First-principles data

1. amorphous InGaZnO_x (In/Ga/Zn molar ratio 1/2/1), O atom (neighbours In at 2.15 Å (which has 5 O), In at 2.17 Å (5 O), In at 2.18 Å (5 O), In at 2.19 Å (6 O); 2.79 Å from the defect) at an O vacancy (charge +1; the missing O was bonded to 2 In, 1 Ga and 1 Zn; nearest metals Zn at 2.1 Å, In at 2.2 Å, In at 2.3 Å, Ga at 2.5 Å and In at 3.3 Å): HSE06 on r2SCAN geometries (remark: a learned potential made the glass; this form is never the stable one in HSE06) local s spin magnetization inside the PAW sphere 0.007 electrons, p spin population ρ_p inside the atom's PAW sphere 0.037 electrons
2. adsorbate-free Ru(0001), surface Ru atom (bonded to 9 Ru, and to Br of the adsorbate; level with the adsorbate-free surface's top heavy atom) beside intact adsorbed HBr, surface coverage 0.99 nm⁻²: RPBE ΔSCF on r2SCAN+rVV10 geometries (remark: at best metastable, as a reacted form is lower) Ru 3d5/2 binding energy (referenced to the Fermi level, calibrated to one measured line) 279.72 eV, ruthenium 3d5/2 core-electron binding energy shift (ΔCEBE) from the same level in the substrate -0.28 eV
3. substitutional C on the O site in freestanding SnO monolayer: dielectric-dependent range-separated hybrid r2SCAN (remark: such values missed their lab check) (+2/+1) level relative to the valence band maximum 1.42 eV, (+2/+1) level's depth below the conduction band minimum 4.20 eV, ε(+2/+1) − E_vac -5.63 eV, (+1/0) level relative to the valence band maximum 1.95 eV, (+1/0) level's depth below the conduction band minimum 3.67 eV, ε(+1/0) − E_vac -5.10 eV
4. [Ag(C2H3N3)(H2O)2]⁺(aq), distorted T-shaped, singlet, ligand bound by 1 ring N, protonated at ring N; ligand, in any protonation state: 1,2,4-triazole: B3LYP-D4/C-PCM with no outer waters d(O–H) of the most positively charged hydrogen 0.971 Å, E_ZPE 284.4 kJ/mol, coordination number of Ag 3
5. monoclinic hafnium dioxide, Cu replacing Hf, charge +1, spin 1, about C1 symmetry, nucleus: Cu with 4 O at 1.80 to 1.84 Å, part of the defect, 1.84 Å from the atom with the most spin: PBEsol on HSE06 geometries (remark: transition-metal guests' couplings missed their lab check; a lower, rearranged state exists; the ground state is unsure) A_iso(⁶³Cu) -33.1 MHz, axial hyperfine parameter b of copper-63 (A∥ = a_iso + 2b) 12.1 MHz
6. low-density amorphous structure of InGaZnO4 at 5.53 grams per cubic centimetre, O atom (bonded to 3 In and 1 Ga at 1.97 to 2.34 Å), non-defective cell, melt-quench realization 5: HSE06 on r2SCAN geometries (remark: such values missed their lab check; a learned potential made the glass) NQCC C_Q for ¹⁷O 2.28 MHz
7. a-SiO2 (4.1 OH/nm²), reaction [C5H7O2]* + MoO2Cl2 → Cl* + [C5H7O2]MoO2Cl* at a full inhibitor layer of acetylacetone (enol) (bound by Hacac → C5H7O2* + H*; 0.7 per nm²), in-plane cell area 1.45 nm²: r2SCAN+rVV10 (remark: one patch of a glass that a learned potential made; the slab has a lower form) length of the reacting Mo–O bond in the transition-state structure 1.96 Å, length of the reacting Cl–Si bond in the transition-state structure 2.29 Å, length of the reacting Mo–Cl bond in the transition-state structure 3.36 Å, length of the reacting O–Si bond in the transition-state structure 2.60 Å
8. gaseous YH2(OH), name: dihydrido(hydroxo)yttrium: ωB97X-D3(BJ) Y(center)–H(ligand) distance 2.018 Å, interatomic distance d(Y-O) 1.999 Å, hydrogen–yttrium–hydrogen angle 121 deg, H-Y-O bond angle 119 deg